F-terminated m-HfO2(-111) (18.3 F nm⁻²), C atom (bonded to O and Co; C-O 1.18 Å, C-Co 1.67 Å) of intact adsorbed CoCp(CO)2, θ = 0.76 nm⁻²
functional: r²SCAN on r²SCAN+rVV10 geometries
remark: the surface is metastable, as it has a lower form; a bond of the surface opens; less sure, as electrons probably drifted into a level that the hole pulls down
final-state partial charge on C from Bader analysis, including the charge of the core hole: 0.31 e
Bader electron gain ΔN of the adsorbate in response to core ionization (overestimates the transferred charge): 0.09